DFT results

| formula | system | theory | remark | result |
|---|---|---|---|---|
| the reaction Mo(NH)(PF3)* → MoN(PF3)* + H* on Mo/N-terminated β-Mo2N(001) | - | rev-vdW-DF2 | this method puts whole depositions too far uphill; a ligand is bound by another atom than usual | reaction energy (each species adsorbed separately) 0.18 eV |
| amorphous Si₂N₂O with 1.7 × 10¹⁴ NH₂/cm², 3.4 × 10¹⁴ OH/cm² and 3.4 × 10¹⁴ NH/cm² | etch step (*NH)2(*O)Si(OH) + H2O(g) → (*NH)2Si(OH)2 + *OH (H2O breaking the Si-O back bond), at the Si that starts bonded to O at 1.62, O at 1.66, N at 1.70 and N at 1.73 Å, whose 1.66 Å bond breaks, 1.18 nm² cell | r2SCAN+rVV10 | not checked against measurements; its edge-sharing tetrahedra may be unusually reactive; one patch of a glass that a learned potential made; one site of one small amorphous model; the surface is metastable, as it has a lower form | reaction energy (from the separated reactants to the product) -0.52 eV |
| H-elimination step cyclo[CH₂CH₂CH₂CH₂CH₂CH]* → cyclo[CH₂CH₂CH₂CH₂CHCH]* + H* on a Ti₅Si₃(0001) slab with Si/Ti termination | - | RPBE//rev-vdW-DF2 | not checked against measurements; the program warned about an electronic state | reaction energy (each species adsorbed separately) -0.39 eV |
| Si(111) with one Cl on each top Si atom | etch step (*Si)2SiCl2 → the surface without it + SiCl2(g) (SiCl2 leaving; once the site has reacted with 1 Cl2), 1.15 nm² cell | r2SCAN+rVV10 | not checked against measurements; an adsorbed atom starts beneath the surface; includes the strain of a crowded layer; other bonds change too | reaction energy (to the adsorbed products, before desorption) 0.35 eV |
| reaction Ir(hfac)(CO)2* + O* → Ir(hfac)(CO)* + CO2* on Ir(100) | hfac: hexafluoroacetylacetonate | RPBE//rev-vdW-DF2 | this method puts whole depositions too far uphill; a bond is so stretched that an adsorbate may be little more than its pieces | reaction energy (each species adsorbed separately) 0.34 eV |
| reaction Hf(CH3O)(MeCp)2* → Hf(CH3O)(MeCp)* + (MeCp)* on Si-terminated HfSi(210) (axes b < c < a) | - | rev-vdW-DF2 | this method puts whole depositions too far uphill | reaction energy (each species adsorbed separately) -0.37 eV |
| reaction Al(EtCp)Cl* → Al(EtCp)* + Cl* on Al/Ru-terminated RuAl(110) | - | r2SCAN+rVV10//rev-vdW-DF2 | this method puts whole depositions too far uphill; an adsorbate's ring lies on the surface, and has nearly left its metal; the slab's lower magnetic state isn't used | reaction energy (each species adsorbed separately) 0.23 eV |
| cleavage of SiH₂I₂* into SiH₂I* + I* on a NiSi₂(111) slab terminated by Si and pre-covered by 5.2 CH₂CHCH₂ per nm² | 1.15 nm² cell | RPBE//rev-vdW-DF2 | not checked against measurements; the surface itself rearranges; the layer has a lower arrangement that the search missed; the search may have missed a lower arrangement of the layer | reaction energy (each species adsorbed separately) 0.99 eV |
| I elimination from SiI₂N(C(CH₃)(NCH(CH₃)₂))(CH(CH₃)₂)* on Ni/Si-terminated NiSi(010), lattice axes ordered b < a < c, yielding SiIN(C(CH₃)(NCH(CH₃)₂))(CH(CH₃)₂)* + I* | - | r2SCAN+rVV10//rev-vdW-DF2 | not checked against measurements | reaction energy (each species adsorbed separately) -0.77 eV |
| amorphous SiOCN with 11 at.% H (Si₄₀O₄₀N₁₈C₁₀H₁₄ model) | reaction Si-C + CH3OH → Si-OCH3 + H-C of one molecule with one Si-C bond, lowest found in a search over such bonds | PBE0-D3(BJ) on r2SCAN+rVV10 geometries | the same calculation in r2SCAN+rVV10 missed its lab check on reaction energies; the glass is a bond-switching model | reaction energy (from the free gas and the empty glass, negative if favourable) -3.30 eV |
| reaction of adsorbed Ni(tmeda)Cl₂ with adsorbed AlH₃ to give adsorbed Ni(tmeda)Cl and adsorbed AlH₃Cl on Al-terminated NiAl(100) | tmeda: tetramethylethylenediamine | optB88-vdW//rev-vdW-DF2 | this method puts whole depositions too far uphill | reaction energy (each species adsorbed separately) -0.17 eV |
| Si₀.₅Ge₀.₅(100)-(2×1):H (one H per dimer atom) | etch step H(g) → H (on the site's neighbour Si), with the surface's Ge-Si parted (the first reaction of H• near the Si-Si back bond of (*GeH)(*Si)2SiH), near the site: one Si that starts bonded to Si at 2.35, Ge at 2.38, Ge at 2.40 and Ge at 2.41 Å, 1.22 nm² cell | RPBE//r2SCAN+rVV10 | not checked against measurements; one random arrangement of the alloy | reaction energy (from the separated reactants to the product) -1.13 eV |
| the reaction Ni(CH2CHCH2)* → Ni(CH2CHCH)* + H* on Al-terminated Ni2Al3(10-11) | - | r2SCAN+rVV10//rev-vdW-DF2 | this method puts whole depositions too far uphill | reaction energy (each species adsorbed separately) 0.13 eV |
| amorphous As₂Se₃ network | reaction As-As + HF → As-F + H-As of one molecule with one As-As bond, at one 2.55 Å bond picked for a low transition state, with the attacked As bonded to 2 Se and 1 As, and the leaving As to 2 Se and 1 As at angles of 101° and 103° to the bond | rev-vdW-DF2 on r2SCAN+rVV10 geometries | the same calculation in r2SCAN+rVV10 missed its lab check on reaction energies; a learned potential made the glass | reaction energy (from the free gas and the empty glass, negative if favourable) 0.08 eV |
| adsorbate-free InN(10-10) | reaction SiH2Cl2(g) → SiH2Cl* + Cl* (dissociative adsorption; SiH2Cl goes to the N atom and Cl to the In atom) at two bonded surface atoms (bare In and bare N), 1.61 nm² cell | r2SCAN+rVV10 | not checked against measurements | reaction energy (from the separated reactants to the product) -3.28 eV |
| amorphous MgSiO₃ network | reaction Si-O + H2 → Si-H + H-O of one molecule with one Si-O bond, at one 1.65 Å bond picked for a low transition state, with the attacked Si bonded to 4 O, and the leaving O to 1 Si and 2 Mg at angles of 93° and 113° to the bond | PBE0-D3(BJ) on r2SCAN+rVV10 geometries | the same calculation in r2SCAN+rVV10 missed its lab check on reaction energies; a learned potential made the glass; other bonds change too; the search is unsure in glasses with a metal | reaction energy (from the free gas and the empty glass, negative if favourable) 0.98 eV |
| Ge(110) with one H on each top Ge atom | etch step (*Ge)(*GeH)GeBr2 + Br(g) → (*GeH)GeBr3 + *Ge• (Br• breaking the Ge-Ge back bond; once the site has reacted with 1 HBr), 1.36 nm² cell | HSE06-D3(BJ)//r2SCAN+rVV10 | not checked against measurements; without the halogen atom's spin-orbit coupling | reaction energy (from the separated reactants to the product) -2.28 eV |
| reaction Ru(CH3C(CH2)CHC(CH2)CH2)(dmpd)* → Ru(dmpd)* + CH3C(CH2)CHC(CH2)CH2* on Ru(10-15) | dmpd: 2,4-dimethylpentadienyl | RPBE//rev-vdW-DF2 | this method puts whole depositions too far uphill | reaction energy (each species adsorbed separately) -1.14 eV |
| the reaction HfCp2N* → HfCp2* + N* on Hf/N-terminated HfN(100) | - | rev-vdW-DF2 | this method puts whole depositions too far uphill; an adsorbate's ring lies on the surface, and has nearly left its metal | reaction energy (each species adsorbed separately) 2.32 eV |
| bare GaAs(111)B-(2×2) | reaction Ga(C2H5)3(g) → Ga(C2H5)2* + C2H5* (dissociative adsorption) at two atoms of one trimer (bare As and bare As), 1.66 nm² cell | ωB97M-V//r2SCAN+rVV10 | not checked against measurements; other bonds change too | reaction energy (from the separated reactants to the product) -0.22 eV |
| CH₃CH₂OH* → CH₂CH₂OH* + H* on Rh(111) with 2.5 Me-amd per nm² | 1.57 nm² cell, Me-amd: N,N'-dimethylacetamidinate | rev-vdW-DF2 | not checked against measurements | reaction energy (each species adsorbed separately) 0.17 eV |
| cleavage of SiH₃Cl* into SiH₂Cl* + H* on a NbSi₂(10-12) slab terminated by Si and pre-covered by 7.8 CH₃O per nm² | 1.53 nm² cell | r2SCAN+rVV10//rev-vdW-DF2 | not checked against measurements; the surface itself rearranges; an adsorbed state may be short-lived; it may split as it lands | reaction energy (each species adsorbed separately) -0.07 eV |
| amorphous Si₃N₄ surface terminated with 4.3 NH₂ and 4.3 NH per nm² | etch step (*N)2(*NH)SiF + HF(g) + NH3(g) → (*N)2SiF2 + *NH2 + NH3(g) (HF breaking the Si-N back bond (to *NH), with NH3 as the proton's relay), at the Si that starts bonded to F at 1.61, N at 1.70, N at 1.78 and N at 1.82 Å, whose 1.70 Å bond breaks, 1.16 nm² cell | HSE06-D3(BJ)//r2SCAN+rVV10 | not checked against measurements; its edge-sharing tetrahedra may be unusually reactive; one patch of a glass that a learned potential made; one site of one small amorphous model; other bonds change too; the surface is metastable, as it has a lower form | reaction energy (from the separated reactants to the separated products) 1.31 eV; reaction energy (from the separated reactants to the adsorbed products, before desorption) 1.16 eV; desorption energy of the gaseous product 0.15 eV |
| hydroxylated low-cristobalite SiO₂(101) with 4.9 non-geminal silanols per nm² | etch step (*NH)2(*O)SiF + HF(g) + NH3(g) → (*NH)(*O)SiF2···*NH2 + NH3(g) (HF adding across the Si-N back bond, with NH3 as the proton's relay; NH in place of two of the site's O neighbours), 1.63 nm² cell | ωB97M-V//r2SCAN+rVV10 | not checked against measurements | reaction energy (from the separated reactants to the separated products) -0.50 eV; reaction energy (from the separated reactants to the adsorbed products, before desorption) -0.94 eV; desorption energy of the gaseous product 0.44 eV |
| reaction Al(Me-amd)(C2H5)* → Al(C2H5)* + Me-amd* on Al/Cu-terminated θ-CuAl2(101) | Me-amd: N,N'-dimethylacetamidinate | rev-vdW-DF2 | this method puts whole depositions too far uphill | reaction energy (each species adsorbed separately) 0.26 eV |
| reaction TiCpCl3* + SiH3* → TiCpCl2* + SiH3Cl* on Si-terminated C49-TiSi2(021) (axes a < c < b) | - | rev-vdW-DF2 | this method puts whole depositions too far uphill; an adsorbed state has a lower form, perhaps behind a barrier; the surface itself rearranges | reaction energy (each species adsorbed separately) -0.65 eV |
| the reaction N2H4* → NH2NH* + H* on Mo(321) precovered with 2.7 CH2CHCH2 per nm² | 1.11 nm² cell | RPBE//rev-vdW-DF2 | not checked against measurements; the layer rearranges into a higher form than its reference, and a lower one may exist | reaction energy (each species adsorbed separately) -0.83 eV |
| clean α-Al₂O₃(1-102) surface | etch step (*F)2(*O)(*OH)2AlF → the surface without it + AlF3(g) (AlF3 leaving; once the site has reacted with 3 HF), 1.22 nm² cell | r2SCAN+rVV10 | not checked against measurements; it's only for a move to another site; other bonds change too | reaction energy (to the adsorbed products, before desorption) 0.42 eV |
| conversion of surface-bound Al(CH₃)₃Cl and WO₂Cl into surface-bound Al(CH₃)₂Cl and WO₂(CH₃)Cl on W(110) | - | RPBE//rev-vdW-DF2 | this method puts whole depositions too far uphill; a bond is so stretched that an adsorbate may be little more than its pieces | reaction energy (each species adsorbed separately) -0.09 eV |
| reaction NH* → H* + N* on Al/Co-terminated CoAl(110) precovered with 14.3 Al per nm² | 0.91 nm² cell | rev-vdW-DF2 | not checked against measurements; the surface itself rearranges | reaction energy (each species adsorbed separately) -0.08 eV |
| the reaction SiCl3I* → SiCl2I* + Cl* on Mo/Si-terminated tetragonal MoSi2(110) | - | optB88-vdW//rev-vdW-DF2 | not checked against measurements | reaction energy (each species adsorbed separately) -0.60 eV |
| the reaction Ni(tmeda)(CH3)Cl* → Ni(tmeda)Cl* + CH3* on Ni(111) | tmeda: tetramethylethylenediamine | RPBE//rev-vdW-DF2 | this method puts whole depositions too far uphill | reaction energy (each species adsorbed separately) -0.95 eV |